Calculated properties

PBEsol predicts that tetragonal Ag1 Au1 (P4/mmm) ((1,1) superlattice) (remark: doubtful) has an average distance from each atom to its closest neighbor of 2.843 angstrom.

Experimentally, Mg (P63/mmc) has a = 3.209, c = 5.213 Å (hcp, 293 K). PBEsol predicts that hcp Mg (P63/mmc) (remark: doubtful) has an average distance from each atom to its closest neighbor of 3.147 angstrom and a c lattice constant of 5.106 angstrom.